A neutral interstitial C atom in trigonal Zr₁₀Si₇ in P3̄1m (34-atom supercell) was studied in DFT (LDA), where its density of states within about 0.4 eV of the Fermi energy equals 0.608 states/eV per atom.
A neutral H interstitial in Mo2V2Se7Te in Cm (24-atom cell) was studied in vdW-DF2, where its density of states within about 0.4 eV of the Fermi energy equals 0.234 states/eV per atom, its spin polarization ratio near the Fermi energy equals -15.25 %, its total magnetization of the cell equals 2.748 μ_B and its largest on-site spin moment equals 0.854 μ_B.